Q: What does r²SCAN give for S solute at the Σ5 (310)[001] STGB in bcc W (solute concentration per unit boundary area: 1.26 nm⁻²) (remark: this method missed its lab check)?
A: The lowest segregation energy E_seg,min with respect to the most stable solute site in bulk W (negative if bound) is -3.02 eV.